Computed values

[PBEsol on HSE06 geometries] zircon (ZrSiO4), Al-Al pair (AlSi–AlSi), charge -1, spin 1/2, about Cs symmetry, nucleus: Zr with 8 O at 2.11 to 2.34 Å, 2.34 Å from the atom with the most spin (remark: this charge is never the stable one; the isotropic part lacks core polarization): ⁹¹Zr anisotropic hyperfine coupling constant b (A∥ = a + 2b) = 0.29 MHz
[DD-PBE0 on HSE06 geometries] HZO (HfZrO4) (Pc), F-Y pair (FO–YHf), polar orthorhombic phase, Hf and Zr in alternate (001) planes, charge -1, spin 1/2, on the O site with 1 Hf and 2 Zr at a mean 2.11 Å, about C1 symmetry, nucleus: Zr with 7 O at 2.07 to 2.21 Å, 3.31 Å from the atom with the most spin (remark: hardly checked against measurements for such a metal; this charge is never the stable one; the orbital term is left out, and may be large; the isotropic part lacks core polarization): ⁹¹Zr anisotropic hyperfine coupling constant b (A∥ = a + 2b) = -3.58 MHz
[PBEsol on HSE06 geometries] monoclinic zirconium dioxide, Cl-Y pair (ClO–YZr), charge -1, spin 1/2, on the O site with 3 Zr at a mean 2.09 Å, about C1 symmetry, nucleus: Zr with 7 O at 2.00 to 2.34 Å, 3.29 Å from the atom with the most spin (remark: hardly checked against measurements for such a metal; the orbital term is left out, and may be large; the isotropic part lacks core polarization): ⁹¹Zr anisotropic hyperfine coupling constant b (A∥ = a + 2b) = -0.68 MHz
[PBEsol on HSE06 geometries] A-type lanthana, Zr-vacancy pair (ZrLa–VO), charge +2, spin 1/2, on the O site with 4 La at a mean 2.39 Å, about C3v symmetry, nucleus: Zr with 6 O at 2.14 to 2.18 Å, part of the defect, 4.04 Å from the atom with the most spin (remark: hardly checked against measurements for such a metal; the isotropic part lacks core polarization): ⁹¹Zr anisotropic hyperfine coupling constant b (A∥ = a + 2b) = -2.18 MHz
[PBEsol on HSE06 geometries] wurtzite aluminum nitride, Ge-Zr pair (GeAl–ZrAl), charge -1, spin 1/2, about Cs symmetry, nucleus: Zr with 4 N at 2.01 to 2.28 Å and 1 Ge at 2.60 Å, part of the defect and with the most spin (remark: hardly checked against measurements for such a metal; the orbital term is left out, and may be large; the isotropic part lacks core polarization): ⁹¹Zr anisotropic hyperfine coupling constant b (A∥ = a + 2b) = 13.2 MHz
[DD-PBE0 on HSE06 geometries] corundum (aluminum oxide), C-Zr pair (CAl–ZrAl), charge -1, spin 1/2, about C1 symmetry, nucleus: Zr with 7 O at 1.91 to 2.82 Å and 1 C at 2.24 Å, part of the defect, 2.24 Å from the atom with the most spin (remark: this charge is never the stable one; the isotropic part lacks core polarization): ⁹¹Zr anisotropic hyperfine coupling constant b (A∥ = a + 2b) = -7.79 MHz
[PBEsol on HSE06 geometries] monoclinic hafnia, Zr-vacancy pair (ZrHf–VO), charge -1, spin 1/2, on the O site with 4 Hf at a mean 2.20 Å, about C1 symmetry, nucleus: Zr with 6 O at 2.12 to 2.28 Å, part of the defect and with the most spin (remark: hardly checked against measurements for such a metal; the orbital term is left out, and may be large; the isotropic part lacks core polarization): ⁹¹Zr anisotropic hyperfine coupling constant b (A∥ = a + 2b) = -10.4 MHz